HSE06 hybrid DFT predicts that a sheet of BN [P-6m2] (2 layers) (remark: doubtful) has an EA of 0.97 eV. In experiments on BN (cubic, F-43m), the electron affinity is -0.3 eV.